DFT results

crystal; space group; system; method; result
HfSiTa; Amm2, No. 38; -; DFT (PBE); "lattice constant a 4.470 Å; lattice constant b 3.525 Å; lattice constant c 13.38 Å; density 12.21 g/cm³; mean distance to the nearest neighbour 2.773 Å; shortest distance from Ta to its first shell of neighbours 2.693 Å"
BiSbSe2Te; -; sheet; DFT (PBE); "lattice constant a 4.203 Å; mean distance to the nearest neighbour 2.922 Å; height between the outermost atoms 7.244 Å; shortest distance from Bi to its first shell of neighbours 2.883 Å; longest distance from Bi to its first shell of neighbours 3.259 Å"
Al4Ni3Pt; R3, No. 146; +1% uniaxial strain parallel to [0001]; DFT (PBEsol); "lattice constant a 6.562 Å; lattice constant c 8.187 Å; density 7.818 g/cm³; mean distance to the nearest neighbour 2.422 Å; shortest distance from Ni to its first shell of neighbours 2.411 Å; longest distance from Ni to its first shell of neighbours 2.916 Å"
EuGa2S2Se2; Pm; -1.5% biaxial strain in the (001) plane; DFT (PBE); "lattice constant a 6.026 Å; lattice constant b 10.54 Å; lattice constant c 6.217 Å; density 4.928 g/cm³; mean distance to the nearest neighbour 2.460 Å; shortest distance from Se to its first shell of neighbours 2.402 Å"
GeSc2Te4; I-4m2, No. 119; under 4 GPa; DFT-LDA; "lattice constant a 5.661 Å; lattice constant c 11.19 Å; density 6.230 g/cm³; mean distance to the nearest neighbour 2.807 Å; mean distance from the Sc site to its 6 nearest neighbours 2.829 Å"
Ba2O6SnTi; P4/mmm, No. 123; -; DFT (PBE); "lattice constant a 5.803 Å; lattice constant c 4.126 Å; density 6.421 g/cm³; mean distance to the nearest neighbour 2.197 Å; shortest distance from Sn to its first shell of neighbours 2.063 Å; longest distance from Sn to its first shell of neighbours 2.108 Å"
C3Ge3Si5Sn; Pm, No. 6; -; DFT (PBEsol); "lattice constant a 6.769 Å; lattice constant b 3.171 Å; lattice constant c 8.462 Å; density 4.692 g/cm³; mean distance to the nearest neighbour 2.077 Å; β of the conventional cell 91.22 °"
HfO4Zr; P-4m2, No. 115; +2% uniaxial strain parallel to [110]; DFT (PBE); "lattice constant a 3.633 Å; lattice constant c 5.242 Å; density 8.012 g/cm³; mean distance to the nearest neighbour 2.078 Å; shortest distance from Zr to its first shell of neighbours 2.083 Å; longest distance from Zr to its first shell of neighbours 2.083 Å"